Task: estimate the GGA-PBEsol result for a freestanding sheet of ZnAl2S4.
Answer: calculated smallest direct gap 1.652 eV

Q: What does SevenNet-0 (machine-learned potential) give for KCuVN2 (space group P-4m2) (-1% uniaxial strain along [110])?
A: The energy relative to the unstrained cell is 0.652 meV/atom and the uniaxial stress, positive in tension is -1.384 GPa.